Computed values

rev-vdW-DF2 predicts that an AbA/BcB/CaC/AbA/CaC-stacked 5-layer MoS$_{2}$ (anion positions in capital letters, lowest atomic plane first) (remark: not checked against measurements; this method probably binds layers somewhat too strongly) has an interlayer binding energy (per interface) of 22.66 meV/Å².
HSE06 ΔSCF on r2SCAN+rVV10 geometries predicts that a Zr atom (in C2H6NZr; bonded to N, and to 4 O of the surface) of the adsorbed product of the step O-H* + (O)2Zr(NMe2)2* → (O)3Zr(NMe2)* + HNMe2 (earlier: Zr(NMe2)4 binds at O-H and loses NMe2 as HNMe2, then the grafted group loses NMe2 as HNMe2 to another O-H) on (-111)-oriented monoclinic ZrO$_{2}$ after surface hydroxylation (4.5 × 10¹⁴ OH/cm² in bridging sites) (adsorption density 0.75 nm⁻²) (remark: not checked against measurements; the product may have lower forms; less sure for a transition metal in a compound) has a core-level Zr 3d5/2 binding-energy shift (relative to Zr bonded to 4 N in gaseous Zr(NMe2)4) of -0.25 eV.
PBEsol on HSE06 geometries predicts that B on Mg's site next to Sc on Mg's site in MgO in Fm-3m (charge +1, spin 1/2, about Cs symmetry, nucleus: O with 1 B at 1.54 Å and 5 Mg at 2.10 to 2.38 Å, 1.54 Å from the atom with the most spin) has an isotropic ¹⁷O hyperfine coupling a of -75.4 MHz, an axial ¹⁷O hyperfine coupling b (A∥ = a + 2b) of -5.29 MHz, a quadrupole coupling eQVzz/h of ¹⁷O of -4.20 MHz and a net spin on the atom (in its Voronoi cell) of 0.043 electrons.
DFT (r2SCAN) predicts that cubic SrTiO$_{3}$ (Pm-3m) with Nb at 12.5% of the Ti positions and a dopant density of 2.1 × 10²¹ /cm³ (periodic neutral impurities, r2SCAN lattice of the undoped host, spin-orbit coupling neglected) (remark: not checked against measurements; forms that distort the whole host were lower) has a Fermi level above the conduction band edge of 0.264 eV.
PBEsol on r2SCAN geometries gives an Rh atom dissolved interstitially in amorphous Al$_{2}$SiO$_{5}$ (charge +1, Fermi level at the gap centre, ⟨lowest-energy site⟩ averaged over the simulation cells) (remark: not checked against measurements; a learned potential made the glass; this method may prefer other sites) a solution energy (against bulk Rh) of 3.29 eV and a solution energy (against a free Rh atom) of -3.39 eV.
r2SCAN+rVV10 gives the band of the twist of CH2 bonded to two C (mixed with the bend of CH bonded to two C and Ir; the lower in wavenumber of 2 such; one mode per cell) at the reacting site after the step O-H* + Ir(MeCp)(chd) → O-Ir(chd)* + MeCpH (chd = 1,3-cyclohexadiene) on α-cristobalite SiO$_{2}$(101) surface with 4.9 single silanol groups per nm² (slab model with a cell area of 1.6 nm²) (remark: not checked against measurements; the product may have lower forms) an infrared intensity (per cell, field normal to the surface) of 0.0 km/mol.
HSE06-D3//r2SCAN+rVV10 predicts that SiMe3(NMe2) adsorbed on fluorinated α-Al2O3(0001), with 5.1 terminal F and 5.1 bridging F per nm² (molecular adsorption, coverage 0.73 nm⁻²) (remark: not checked against measurements; a bond of the surface opens) has an adsorption energy (negative if bound) of -1.58 eV.
PBE0-D3(BJ)//ωB97X-D3(BJ) gives the gas-phase dissociation Cu(nacnac)(CNMe) → Cu(CNMe) + nacnac (CNMe: methyl isocyanide, nacnac: N,N'-dimethyl-2,4-pentanediiminato) (remark: not checked against measurements) a bond dissociation energy at 0 K of 4.20 eV.
hybrid DFT (HSE06) predicts that the Se$_\text{Si}$-S$_\text{Si}$ associate in Si (net spin moment: 1 μB for charge +1, 0 μB for charge 0) (remark: depends on the cell's size; such values missed their lab check) has a relaxation energy (charge +1, from the geometry of charge 0) of 0.01 eV, a Huang Rhys factor (charge +1, from the geometry of charge 0) of 0.62, an effective phonon energy (charge +1, along the +1/0 configuration coordinate) of 23 meV, a relaxation energy (charge 0, from the geometry of charge +1) of 0.01 eV, a Huang Rhys factor (charge 0, from the geometry of charge +1) of 0.60 and an effective phonon energy (charge 0, along the +1/0 configuration coordinate) of 22 meV.
r2SCAN ΔSCF on r2SCAN+rVV10 geometries predicts that an O atom (bonded to H and C, and to Ga of the surface; donating an H bond to O) of intact adsorbed MeOH on clean (010) surface of β-Ga$_{2}$O$_{3}$ (adsorption density 0.73 nm⁻²) (remark: its lab check passed, but had no case like this; the surface is metastable, as it has a lower form) has a core-level O 1s binding energy (from the vacuum level of the adsorbate-free surface, calibrated to one measured line) of 539.00 eV, a core-level O 1s binding-energy shift (relative to the substrate's own line) of 2.66 eV, an initial-state part of the O 1s shift (relative to the substrate's own line) of 1.62 eV and a final-state (screening) part of the O 1s shift (relative to the substrate's own line) of 1.04 eV.
r2SCAN with HSE06 band edges predicts that Nb on Pb's site in Pb2ZrTiO6 in R3m (on the 3a site with 9 O neighbours at a mean 2.77 Å) (remark: a lower state may be missing; less sure for a partly filled d or f shell; a charge may not be stable; the host's gap is unsure) has a transition level above valence band (+1/0) of 3.22 eV and a transition level below conduction band (+1/0) of 0.65 eV.
r2SCAN+rVV10//rev-vdW-DF2 gives the reaction SiH3Cl* → SiH2Cl* + H* on Si-terminated IrSi(011) (axes b < a < c) precovered with 19.1 Ir per nm² (1.57 nm² cell) (remark: the same calculation in rev-vdW-DF2 missed its lab check on clean surfaces' barriers; the saddle is mainly another motion than the bond's breaking) an energy of the transition state relative to the gas-phase reactant of -0.63 eV.